Calculated properties

| Crystal | Symmetry | Functional | Remark | Energy relative to the WC-type phase [meV/atom] |
|---|---|---|---|---|
| TiN | Pm$\bar{3}$m, No. 221 | MS2 | doubtful: it includes the strain energy of another functional's geometry | 733.5 |